First-principles data

Cd₃ZnSe₄ (space group P3m1), (112̄0) face, 8.4 Å thick film by LDA (remark: doubtful: it includes the strain energy of another functional's geometry) => surface formation energy 0.4 J/m²
half-Heusler ZrCoSb (space group F4̄3m), (110) face, 10.8 Å thick film by r2SCAN => surface formation energy 1.9 J/m²
L11 PtCu (space group R3̄m), (101̄0) face, 5.4 Å thick film by PBEsol => surface formation energy 2.1 J/m²
WMo₄ (space group I4/m), (110) face, 9.9 Å thick film by EAM (force field) => surface formation energy 2.5 J/m²
AuGa (space group Pnma), (010) surface, 3.7 Å film by RPBE (remark: doubtful: it includes the strain energy of another functional's geometry) => surface formation energy 0.5 J/m²
Cs₄PdNiSb₄ (space group C2/m), (010) face, 7.6 Å thick film by PBEsol (remark: doubtful: the cells may differ in a second way, such as a distortion that only some of them made, so their differences needn't come from the stated change) => surface formation energy 0.1 J/m²
YAl₄N₅ (space group C2/m), (100) face, 4.3 Å thick film by r2SCAN => surface formation energy 3.3 J/m²
Nb3CN2 (space group P-6m2), (11-20) surface, 9.0 Å film by SevenNet-l3i5 (machine-learned potential) => surface formation energy 2.5 J/m²
tetragonal GeS2 (space group I-42d), (110) surface, 11.8 Å film by PET-OMAD-S (machine-learned potential) => surface formation energy 0.6 J/m²
NaLaNi₂O₄ (space group Amm2), (010) face, 7.3 Å thick film by PBE => surface formation energy 0.7 J/m²
discandium trisulfide (Sc₂S₃) (space group C2/m), (010) face, 10.9 Å thick film by r2SCAN+rVV10 (remark: doubtful: it includes the strain energy of another functional's geometry) => surface formation energy 0.7 J/m²
NbSiC₂ (space group P6₃mc), (101̄0) face, 5.5 Å thick film by LDA => surface formation energy 1.9 J/m²
NaBiTe2 (space group R3m), (11-20) surface, 5.2 Å film by PBEsol => surface formation energy 0.2 J/m²
Ta2W2CN3 (space group P3m1), (11-20) surface, 4.4 Å film by PBEsol => surface formation energy 3.3 J/m²
In₃GaTe₄ (space group I4̄2m), (100) face, 8.2 Å thick film by PBE (remark: doubtful: it includes the strain energy of another functional's geometry) => surface formation energy 0.1 J/m²
LaCuSb₂ (space group P4/nmm), (100) face, 8.7 Å thick film by r2SCAN+rVV10 (remark: doubtful: it includes the strain energy of another functional's geometry) => surface formation energy 1.0 J/m²
AgBiS2 (space group R-3m), (11-20) surface, 8.0 Å film by PBEsol => surface formation energy 0.5 J/m²
TaNb₂HfC₃ (space group R3m), (112̄0) face, 4.8 Å thick film by PET-OMAD-S (machine-learned potential) => surface formation energy 3.1 J/m²
boron thiophosphate (BPS₄) (space group I4̄), (100) face, 5.3 Å thick film by SevenNet-0+D3(BJ) (machine-learned potential) => surface formation energy 0.5 J/m²
W₃Re (space group Immm), (010) face, 8.9 Å thick film by PBEsol => surface formation energy 3.5 J/m²
GeSiO₄ (space group P2₁/c), (001) face, 4.7 Å thick film by rigid-ion Morse (force field) => surface formation energy 1.7 J/m²
aluminum orthotantalate (AlTaO₄) (space group P2/c), (001) face, 4.9 Å thick film by MACE-MPA-0+D3(BJ) (machine-learned potential) => surface formation energy 1.4 J/m²
h-TiAl₂, (010) face, 17.9 Å thick film by SevenNet-l3i5 (machine-learned potential) => surface formation energy 1.4 J/m²
kotulskite (palladium monotelluride), (112̄0) face, 4.2 Å thick film by PBE => surface formation energy 0.4 J/m²